DFT results

* wurtzite GaN, Si interstitial defect, charge state +4, free-carrier scattering neglected, defect concentration 1 × 10²⁰ cm⁻³, directionally averaged: PBEsol (partly with r2SCAN force constants) + T-matrix and Boltzmann transport (remark: the same calculation in r2SCAN missed its lab check on dopants that give free carriers; the defect's scattering is probably a little low) 300 K lattice thermal conductivity with phonon MFPs boundary-limited to 20 nm 11.8 W m-1 K-1, 300 K lattice thermal conductivity with phonon MFPs boundary-limited to 100 nm 20.9 W m-1 K-1, 300 K lattice thermal conductivity with phonon MFPs boundary-limited to 1000 nm 37.6 W m-1 K-1
* elementary step CHNH2* → CNH2* + H* on Si-terminated MoSi2(10-11) (hexagonal phase): rev-vdW-DF2 (remark: not checked against measurements) reaction energy E_rxn, non-interacting separate adsorbates 0.06 eV
* adsorbate-free CoSi2(111) cut to expose an intact Si-Co-Si sandwich layer, Si atom (in CH3Cl2Si; bonded to C and 2 Cl, and to Co of the surface) of reacted SiMeCl3 (split into CH3Cl2Si (on Co and Si) and Cl (on Co and Si)), coverage 0.91 × 10¹⁴ cm⁻²: r2SCAN ΔSCF on r2SCAN+rVV10 geometries (remark: not checked against measurements; other products may be lower) core-level Si 2p3/2 binding-energy shift (relative to Si bonded to C and 3 Cl in gaseous SiMeCl3, after adding the adsorbate-free surface's work function) -2.83 eV, initial-state part of the Si 2p3/2 shift (relative to Si bonded to C and 3 Cl in gaseous SiMeCl3, after adding the adsorbate-free surface's work function) -0.12 eV, final-state (screening) part of the Si 2p3/2 shift (relative to Si bonded to C and 3 Cl in gaseous SiMeCl3, after adding the adsorbate-free surface's work function) -2.71 eV
* bare W(110), trimethoxy(propyl)silane adsorbed, 1.13 nm² cell: r2SCAN+rVV10 (remark: the adsorbed molecule has a nearly broken bond) adsorption energy for molecular (undissociated) adsorption, negative if favourable -2.41 eV